Within HSE, vacancy-ordered double perovskite rubidium hexachloroplatinate (space group Fm$\bar{3}$m, no. 225) ((001) plane strained biaxially by +0.5%) (remark: doubtful: the result may have an error that comes from the set-up or the analysis) is found to have an average electron effective mass of 0.72 m_0.

Within r²SCAN, tetragonal Ti$_{2}$NiZn$_{5}$ (space group I4/mmm, no. 139) ((110) plane strained biaxially by +1%, remaining dimensions unchanged) is found to have an electronic DOS in a window of about ±0.2 eV centered on the Fermi energy of 0.662 states/eV per atom, a strain-induced change in total energy of 2.241 meV per atom and a ⟨σ$_{∥}$⟩ (tension positive) of 2.544 GPa.

Within r²SCAN, C40 titanium disilicide (+1% [1$\bar{1}$00] uniaxial strain) is found to have an electronic DOS in a window of about ±0.2 eV centered on the Fermi energy of 0.372 states/eV per atom, a strain-induced change in total energy of 1.417 meV per atom and a σ (uniaxial, tension positive) of 3.131 GPa.

Within GGA-PBEsol, tetragonal Sc$_{5}$GaN$_{6}$ (space group P4/mmm, no. 123) is found to have a cell volume per atom of 11 Å3/atom.